vdW-DF3-opt2 run on BaRh4Sn6 [I-42m] (remark: doubtful: it includes the strain energy of another functional's geometry) finished: ΔHf = -0.5 eV per atom
DFT-PBEsol run on IrCu3 [R-3m] finished: ΔHf = 0.1 eV per atom
PET-OMAD-S (machine-learned potential) run on IrRu3 [Imm2] finished: ΔHf = 0.0 eV per atom
DFT-PBEsol run on AlC2Hf [P4/mmm] finished: ΔHf = -0.1 eV per atom
DFT-PBEsol run on Co2NiRhW2 [C2] finished: ΔHf = 0.0 eV per atom
BEEF-vdW run on Ag2V3 [I4/mmm] (remark: doubtful: it includes the strain energy of another functional's geometry) finished: ΔHf = 0.2 eV per atom
PET-MAD-S 1.6 (machine-learned potential) run on Ir2Sn [Pnma] finished: ΔHf = 0.0 eV per atom
DFT-HSE06 run on Mn2V6Zr [C2/m] (remark: doubtful: it includes the strain energy of another functional's geometry) finished: ΔHf = 0.3 eV per atom
DFT (LDA) run on Ir4N5P3 [P1] finished: ΔHf = -0.4 eV per atom
PBEsol+SOC run on CsGaH4 [Pnma] (remark: doubtful: it includes the strain energy of another functional's geometry) finished: ΔHf = -0.2 eV per atom
r2SCAN+SOC run on PtTi2 [I4/mmm] finished: ΔHf = -0.8 eV per atom
r2SCAN+SOC run on Cd2Cs2SnTe4 [C2/m] (remark: doubtful: it includes the strain energy of another functional's geometry) finished: ΔHf = -0.8 eV per atom
DFT (LDA) run on Zn2CdIn3P3Se3 [Cm] (remark: doubtful: it includes the strain energy of another functional's geometry) finished: ΔHf = -0.4 eV per atom
r2SCAN+rVV10 run on AlCl6Co [C2] finished: ΔHf = -1.4 eV per atom
r2SCAN+D3(BJ) run on MoSSe [Pnnm], two-dimensional (2D) nanosheet, 1L finished: ΔHf = -0.8 eV per atom
SevenNet-l3i5 (machine-learned potential) run on C2Co3Cr4Ir [Cm] finished: ΔHf = 0.0 eV per atom